{"compound": "PtCa3Sr", "space_group": "Pm-3m", "method": "DFT-HSE06", "calculated bandgap energy [eV]": 0.00}